Simulation summary

the neutral OV center in 3C-SiC with three back Sn atoms under (+0.8, +0.8, 0)% strain was studied in PBE, where its zero-phonon line energy equals 1.240 eV, its Huang-Rhys factor S equals 1.06 and its Stark dipole moment along z equals -1.87 D.
Within r2SCAN, the −1 charge state of NV in diamond at a lattice strain of (−0.5, −0.5, 0)% is found to have a zero-phonon line energy of 2.085 eV, a 1/Γ<sub>rad</sub> of 21.0 ns and a Stark dipole moment along z of 2.62 D.